According to DFT (PBEsol), GeSi₄ (space group No. 166) ([112̄0]–[11̄00] shear strain: +5.4%) has a mean NN distance of 2.348 angstrom, a shortest Ge–neighbor distance in the first coordination shell of 2.363 angstrom and a maximum distance from Ge to its first-shell neighbors of 2.404 angstrom. According to DFT (PBE), MgAl₂N₂ (space group No. 166) (constrained to the MgIn₂N₂ lattice) has a mean NN distance of 2.189 angstrom and a mean bond length between the Al site and its 3 nearest neighbours of 2.116 angstrom. At the DFT (PBEsol) level, HfZr₃O₈ (space group No. 115) (+1.6% biaxial (110) strain at constant perpendicular cell length) shows a mean NN distance of 2.073 angstrom, a shortest Zr–neighbor distance in the first coordination shell of 2.075 angstrom and a maximum distance from Zr to its first-shell neighbors of 2.076 angstrom. At the DFT (PBE) level, PbZnSeTe (space group R3m) (on the lattice of CdZnSeTe) shows a mean NN distance of 2.534 angstrom and a mean bond length between the Pb site and its 4 nearest neighbours of 2.845 angstrom.